compound	case	functional	remark	substitution energy [eV]
hexagonal gallium telluride	Bi at the Ga position, 1 in 16	MACE-MPA-0 (machine-learned potential)	doubtful: it includes the strain energy of another functional's geometry	1.46